With r2SCAN on r2SCAN+rVV10 geometries, we obtain for a surface Si atom (bonded to 3 Si, and to Hf of the adsorbate; 0.2 Å above the adsorbate-free surface's top heavy atom) beside the adsorbed product of the step Si-H* + Hf(MeCp)2Me(OMe) → Si-Hf(MeCp)2(OMe)* + CH4 on Si(100)-(2×1), with one H on each dimer atom (coverage 0.85 per nm²) (remark: the product may have lower forms) an atoms-in-molecules (AIM) charge on Si in the ground state of -0.04 e and a Bader charge on core-ionised Si, counting the hole's positive charge of -1.25 e.
Calculations on the gas-phase reaction Pd(MeCp)2 → Pd(MeCp) + MeCp with a collision-limit estimate on ωB97M(2)//PBE0-D3(BJ) (remark: not checked against measurements; a ground state's spin is unsure) yield a common logarithm of an upper bound on the high-pressure-limit rate constant in s⁻¹ at 200 °C of -8.1, a common logarithm of an upper bound on the high-pressure-limit rate constant in s⁻¹ at 300 °C of -3.1 and a common logarithm of an upper bound on the high-pressure-limit rate constant in s⁻¹ at 400 °C of 0.4.
With rev-vdW-DF2, we obtain for Al(CH3)2F adsorbed on Al-terminated RuAl(100) precovered with 13.0 F per nm² (slab area 1.07 × 10⁻¹⁴ cm² per cell) (remark: the layer rearranges into a higher form than its reference, and a lower one may exist; an adsorbed state may be short-lived) a shortest Al(adsorbate)–Al(surface) bond length of 2.70 Å, a closest Al(ads)–Ru(surf) contact of 2.79 Å, a closest C(ads)–Al(surf) contact of 2.33 Å, a closest F(ads)–Al(surf) contact of 1.89 Å, a longest aluminum-carbon bond length in the adsorbate of 2.04 Å and an Al–F bond length in the adsorbate of 1.76 Å.
Calculations on the gas-phase reaction BBr3(PMe3) → BBr3 + PMe3 with PBE0-D3(BJ) (remark: this method missed its lab check) yield a bond dissociation energy at 298 K (as an enthalpy) of 161.3 kJ/mol and a reaction entropy at 298 K and 1 bar of 170 J/(mol K).
Calculations on monoclinic (P21/c) ZrO2 with Yb on 18.8% of the cation sites and compensating vacancies on 4.69% of the O sites (stress-free, one quasi-random Zr26Yb6O61 cell) with DFT-HSE06 (remark: not checked against measurements; the monoclinic phase is strongly distorted) yield a shortest edge length of the pseudo-cubic unit cell of 5.199 Å, an intermediate pseudocubic lattice parameter of 5.202 Å and a long-axis lattice parameter of the pseudocubic cell of 5.334 Å.
Calculations on t-Hf0.5Zr0.5O2 (P42/nmc) with 3.12% N on the anion sites and 1.56% compensating O vacancies (per O site) (ε_xx = ε_yy = 0% referred to the polar phase's (001) plane, this phase's own lowest-energy orientation, one SQS realization, Hf16Zr16O61N2) with DFT-PBEsol (remark: the same calculation in r2SCAN+rVV10 missed its lab check; the tetragonal cell is distorted, and is tetragonal only on average; linear only in small fields) yield a mean static k value at fixed strain of 48.9, a static relative permittivity perpendicular to the film plane, strain held fixed, 4-fold axis lying in the plane of 77.6, a minimum principal static dielectric constant (clamped, constant strain) of 20.9, an ε_2^S (static, ε_1^S ≤ ε_2^S ≤ ε_3^S, principal values) of 48.2 and a largest principal static dielectric constant at fixed strain of 77.7.
With PBE0-D3(BJ), we obtain for the gas-phase reaction Al(OEt)3 → AlH(OEt)2 + MeCHO (remark: not checked against measurements) a ΔH_rxn at 298 K of 188.5 kJ/mol and a reaction entropy at 298 K and 1 bar of 178 J/(mol K).
Calculations on the aqueous conversion of [In(C7H6N2)(OH)(H2O)4]²⁺ (octahedral, singlet, ligand bound by 1 ring N, protonated at ring N) to [In(C7H6N2)(OH)(H2O)3]²⁺ (trigonal bipyramidal, singlet, ligand bound by 1 ring N, protonated at ring N) (balanced by liquid water; ligand, in any protonation state: benzimidazole) with LC-ωPBE-D3(BJ)/SMD//B3LYP-D4 with no outer waters (remark: not checked against measurements) yield a ΔG⦵ at 25 °C of 13.0 kJ/mol.